Computed values

Compound; Space group; System; Theory; Average surface stress (fxx + fyy)/2 (positive in tension) [N/m]
BaZnSn(10-10) surface; P63/mmc, No. 194; Zn (out of ZnSn) termination above Sn (out of ZnSn) and 2 Ba; r2SCAN; 0.2